DFT results

## oxygen vacancy with incorporated nitrogen near the interface of amorphous SiO2 on amorphous InGaZnO4, model 2, 1.7 Å from interface 1 on the amorphous SiO2 side
HSE results
remark: one site in one model; includes a wider rearrangement of the stack; not checked against measurements
reaction energy of passivation with N2 as the atomic reservoir, EF at midgap of amorphous InGaZnO4 (negative if exothermic): 1.07 eV
ΔE of the reaction defect + NH3 → passivated defect + 3/2 H2 at EF = midgap of amorphous InGaZnO4 (ΔE < 0 exothermic): 2.18 eV

## missing O atom with N added, near the boundary of amorphous Al2O3 on amorphous InGaZnO4, 1.6 Å from interface 2 on the amorphous InGaZnO4 side
HSE results
remark: one site in one model; includes a wider rearrangement of the stack; a lower structure may be missing; an unsure charge correction; not checked against measurements
reaction energy of passivation with N2 as the atomic reservoir, EF at midgap of amorphous InGaZnO4 (negative if exothermic): 2.86 eV
ΔE of the reaction defect + NH3 → passivated defect + 3/2 H2 at EF = midgap of amorphous InGaZnO4 (ΔE < 0 exothermic): 3.97 eV